compound & space group & system & theory & remark & electron work function [eV] \\
\hline
InGaAs2 & R-3m & (11-20) surface, 3.9 Å film & r²SCAN & - & 4.8 \\
ScPt5Zn4 & P4/mmm & (110) surface, 4.1 Å film & r²SCAN+SOC & - & 4.6 \\
Au$_3$InSb$_2$ & I4/mmm & (110) surface, 5.6 Å thick film & r²SCAN+SOC & - & 4.5 \\
Ta3TiC4 & R-3m & (11-20) surface, 6.2 Å film & HSE & - & 4.2 \\
Au2Ga5 & - & (001) film, about 10 Å thick (on the ordered crystal's own axes), with Cu for the outermost Au & HISS & - & 4.3 \\
TiIr$_2$In & P4/mmm & (110) surface, 8.4 Å thick film & r²SCAN+rVV10 & - & 4.7 \\
La5AgIn4 & P4/mmm & (110) surface, 10.4 Å film & HSE & - & 2.9 \\
RhNi$_3$ & Pm$\bar{3}$m & (111) surface, 6.2 Å thick film & HSE & doubtful & 4.3 \\
TiNbVIr & - & film with its surfaces parallel to the (110) planes, approximately 13 Å thick, with Ru on the outermost Ir sites & r²SCAN & - & 4.4 \\
NiHfAs$_2$ & Pnma & (001) surface, 13.0 Å thick film & GGA-PBEsol & - & 4.7 \\
Sc$_3$Sb$_2$Te & - & film with its surfaces parallel to the (010) planes, ~12 Å thick ({110} of the parent cubic lattice), outermost Sb replaced by Nb & r²SCAN & - & 3.5 \\
YCoSi & P4/nmm & (100) surface, 7.8 Å thick film & GGA-PBEsol & - & 3.5 \\
ZrPtPdIn & F-43m & (110) surface, 4.6 Å film & HSE12+SOC & - & 4.1 \\
NpB12 & Fm-3m & (001) surface, 11.1 Å film & v2-sregTM & - & 5.1 \\
NbW & - & film with its surfaces parallel to the (010) planes, ~11 Å thick ({100} of the parent cubic lattice), outermost W replaced by Re & r²SCAN & - & 4.0 \\
UPtGe & Imm2 & (100) surface, 6.5 Å thick film & GGA-PBEsol & - & 3.9 \\
Zr$_4$TaC$_4$ & I4/m & (100) surface, 3.6 Å thick film & GGA-PBEsol & - & 3.3 \\
BaPt & P6$_3$/mmc & (11$\bar{2}$0) surface, 10.0 Å thick film & HSE & - & 2.1 \\
SrInSn4 & Immm & (010) surface, 10.5 Å film & r²SCAN & - & 4.0 \\
Rh2AgSn2 & P4/mbm & (101) surface, 11.4 Å film & AM05 & - & 4.1 \\
WReS2Se2 & Cm & sheet, 1 layer & r²SCAN+D3(BJ) & doubtful & 4.3 \\
Ru$_4$RhNi & P3m1 & (11$\bar{2}$0) surface, 8.0 Å thick film & HSE & - & 4.4 \\
CaY2Cu6 & P6/mmm & (10-10) surface, 6.3 Å film & AM05 & - & 3.2 \\
Rb$_3$O$_4$F & I4/mmm & (100) surface, 10.1 Å thick film & r²SCAN & - & 3.8 \\